1. trigonal Ag2SnBi in P3m1: SevenNet-l3i5 (machine-learned potential) energy of formation 0.07 eV per atom
2. tetragonal Mo6SnGa in P4/mmm: DFT-r2SCAN energy of formation 0.18 eV per atom
3. monoclinic Sr2IrGa2 in C2/m: GAM energy of formation -0.19 eV per atom
4. triclinic AgMnPO5 in P-1: DFT-PBEsol energy of formation -1.64 eV per atom
5. NbCo4Al in F-43m: PET-OMat-S (machine-learned potential) energy of formation -0.24 eV per atom
6. MgAu4Sb2 in P42/mnm: r²SCAN-L (remark: doubtful: it includes the strain energy of another functional's geometry) energy of formation -0.02 eV per atom
7. tetragonal Ba2CoCuN in P4/mmm: BEEF-vdW energy of formation -0.29 eV per atom
8. TaNb2W4Ru in R-3m: DFT-HSE06 energy of formation -0.05 eV per atom
9. monoclinic Ga3AlN4 in Cm: DFT (LDA) energy of formation -1.05 eV per atom
10. Cd4Sn3S7 in Imm2: GAM (remark: doubtful: it includes the strain energy of another functional's geometry) energy of formation -0.29 eV per atom
11. tetragonal Y2TaNbSn2 in P-4m2: DFT-HSE06 energy of formation -0.53 eV per atom
12. rhombohedral dicalcium nitride (Ca2N) in R-3m: DFT-r2SCAN (remark: doubtful: it includes the strain energy of another functional's geometry) energy of formation -0.89 eV per atom